{"compound": "hexagonal Li10N3Br", "space_group": "No. 187", "system": "(0001) plane strained biaxially by -1%", "method": "r2SCAN meta-GGA", "E(ε) − E(0) [meV atom⁻¹]": 1.576, "mean biaxial stress (tension positive) [GPa]": -1.348}
{"compound": "tetragonal SnAuAg", "space_group": "No. 107", "method": "PET-MAD-S 1.6 (machine-learned potential)", "lowest optical-branch frequency at the BZ center (negative for an imaginary mode) [1/cm]": 68.58}
{"compound": "monoclinic Mg2Ba3As4", "space_group": "No. 12", "method": "DFT (PBEsol)", "formation energy from the elements [eV atom⁻¹]": -1.01}
{"compound": "trigonal GaSiO3", "space_group": "No. 162", "method": "r2SCAN0", "computed smallest direct gap [eV]": 6.388}